Within PBEsol, a free-standing 2D crystal of ScSbSe2Te (remark: doubtful) is found to have an ionization energy of 4.79 eV.
ordered NbMo0.5W0.5O5 (P-4m2, no. 115) was studied in PBEsol, where its average DOS within approximately ±0.4 eV of the Fermi level equals 0.291 states/eV per atom and its E_mix (ref. NbMoO5 and NbWO5, both P4/nmm) equals -1.550 meV atom⁻¹.
The (10-11) surface of ZrFe6Ge6 (P6/mmm) (3.8 Å film) was studied in PBEsol (remark: not the ground state), where its average DOS within approximately ±0.2 eV of the Fermi level equals 0.910 states/eV per atom, its degree of spin polarisation around EF equals 5.34 % and its highest spin moment of any atom equals 2.285 μB.
Within optB88-vdW, In substituting for Ge in Mg2YCu2Ge2 (R-3m) (1 in 8) is found to have an average DOS within approximately ±0.4 eV of the Fermi level of 0.247 states/eV per atom.
Within r²SCAN, Ga_Si (next to 3 Ni and 6 Ti) in NiTiSi (P-62m, no. 189) (1 in 9) is found to have a unit-cell parameter a of 6.074 Å, a c-axis lattice parameter of 3.673 Å, a ⟨d⟩ from the doped site to its 9 NNs of 2.533 Å and a volume change per atom of 0.733 %.
Within HSE06, the (010) surface of BaPd2Al5 (Immm) (11.0 Å film) is found to have a work function Φ of 3.41 eV.
Within PBEsol, La4CSe3 (P2/c, no. 13) is found to have a calculated band-gap energy of 0.00 eV.
Within PET-OMAD-S (machine-learned potential), CuPd2Hf (Pmmn, no. 59) is found to have a shear modulus (VRH average) of 57.76 GPa, an E_Hill of 155.8 GPa, a Voigt-Reuss-Hill Poisson ratio ν_VRH of 0.349, an aggregate compressional wave velocity VP of 4.452 km/s, a polycrystalline transverse sound velocity of 2.144 km/s and a Debye temperature (elastic) of 290.8 K.
Within r²SCAN, BaGaAl (P-6m2) is found to have a ΔHf of -0.44 eV/atom.
Within PBEsol, the (101) surface of LaGa6 (P4/nbm) (4.7 Å film) (remark: doubtful) is found to have an average DOS within approximately ±0.2 eV of the Fermi level of 0.616 states/eV per atom.
V_Se^× in MnCuTlSe2 (I-4m2, no. 119) (25-atom cell) was studied in optB88-vdW (remark: not the ground state; doubtful: the moment doesn't fit the electron count, so bands are partly filled on this k-mesh), where its total spin magnetic moment of the cell equals 24.1 μB and its highest spin moment of any atom equals 4.265 μB.
an AlY8(1 0 1) slab (I4/mmm, no. 139) (8.7 Å film) was studied in AM05, where its average DOS within approximately ±0.2 eV of the Fermi level equals 1.658 states/eV per atom.